First-principles data

crystal	symmetry	system	method	N(E) within ~0.4 eV of EF [states/eV per atom]
PtPdGe	I4̄m2	cobalt-on-platinum substitution, 12.5% Co substitution	DFT-PBEsol	0.405